orthorhombic MnFe6Pt (Cmmm, #65), under 4.5 GPa pressure; PW91; magnetization M: 2.2 μB per atom
trigonal NbSi2C3 (P3m1, #156); r2SCAN+rVV10; volume per atom: 11 A^3/atom
orthorhombic Cd2Mg2S3Te (Pmmm, #47); DFT-PBEsol; average DOS within approximately ±0.2 eV of the Fermi level: 0.086 states/eV per atom
trigonal MnFeCo (P3m1, #156); MEAM (force field); bulk modulus B: 175 GPa
orthorhombic BaCaZr2O6 (Amm2, #38); DFT-PBEsol; computed lowest direct band-gap energy E_dir: 3.654 eV
tetragonal PbZrO3 (P4mm, #99), under biaxial strain of +2% in the (001) plane; PET-MAD-S 1.6 (machine-learned potential) (remark: without LO-TO splitting); top zone-centre optical mode: 544 cm-1
tetragonal Ba3TaPb2O9 (P4/mmm, #123); DFT (LDA); average DOS within approximately ±0.4 eV of the Fermi level: 0.067 states/eV per atom
CaLi5 (P6/mmm); DFT-PBEsol; enthalpy of formation: 0.0 eV per atom
orthorhombic IrWO5 (Amm2, #38); DFT-r2SCAN; average DOS within approximately ±0.2 eV of the Fermi level: 0.243 states/eV per atom
hexagonal PtCu (P-6m2, #187); DFT-PBE; average Fermi velocity: 7.284 10⁵ m/s; total energy with respect to the Cmmm structure: -47.81 meV/atom
orthorhombic PbGe9 (Imm2, #44); GFN1-xTB (tight binding) (remark: without LO-TO splitting); top zone-centre optical mode: 224 cm-1
tetragonal HfZr2NbO8 (P-4m2, #115), +3% axial strain along [100] at fixed cross-section; DFT-PBEsol (remark: doubtful); average DOS within approximately ±0.4 eV of the Fermi level: 0.249 states/eV per atom
orthorhombic Mn2CoNi (Pmmm, #47), under biaxial strain of -1.5% in the (001) plane; DFT-PBEsol; volume per atom: 10 A^3/atom
orthorhombic Ni2GeSi (Pmn21, #31), uniaxial strain ε = -2% along [100]; DFT-PBE; computed electronic band gap: 0.0 eV
hexagonal SiO2 (P6222, #180), under biaxial strain of +1% in the (11-20) plane; DFT-r2SCAN; computed electronic band gap: 6.2 eV [measured: unstrained SiO2 (amorphous, fused silica): band gap = 9.0 eV (298 K)]
rhombohedral HfTi3N4 (R-3m, #166); DFT-PBEsol; ρ_calc: 7.976 g/cm³; mean nearest-neighbour (NN) spacing: 2.133 angstrom; cell parameter a: 3.034 angstrom; length of lattice vector c: 29.62 angstrom; average nearest-neighbor distance at the 6-coordinate Ti site: 2.125 angstrom